Computed values

## HfZrTi2O8 in P-4m2
PBE results
remark: doubtful: the cell and its end members may not have kept one structure
energy of mixing from HfZr3O8 and HfTi3O8 in the P-4m2 structure: 27.02 meV/atom

## orthorhombic HfZr2TiO8 in Pmm2
PET-MAD-S 1.6 (machine-learned potential) results
remark: doubtful: the cell and its end members may not have kept one structure
energy of mixing from HfZr3O8 and HfTi3O8 in the P-4m2 structure: 27.39 meV/atom